rhombohedral Ba2 Cl1 P1(11-20) slab (R-3m), thickness t = 9.2 Å by DFT-PBE (remark: doubtful: it includes the strain energy of another functional's geometry) → surface energy 0.6 J/m2